First-principles data

At the PBEsol level, WRu₂Ni₃Al₄ (space group P4mm, tetragonal) (+3% strain applied along the [110] axis) (remark: doubtful) shows an energy relative to the unstrained structure of 8.702 meV atom⁻¹.
According to WC, Co4Al3Ge (space group Pmmm) (-2% uniaxial strain along [001]) has a volume of 11 Å³ per atom.